4H-SiC (P6₃mc), V(Si)–Hᵢ complex, 4H polytype, charge -2, spin 1/2, on the quasi-cubic site of Si, about C1 symmetry, nucleus: Si with 4 C at 1.84 to 1.90 Å, 1.84 Å from the atom with the most spin by HSE → net spin within the atom's Voronoi cell 0.014 electrons, l = 0 projected spin population in the atom's PAW sphere -0.003 electrons, p-orbital spin population in the atom's PAW sphere -0.008 electrons, Nd↑ − Nd↓ in the atom's PAW sphere 0.013 electrons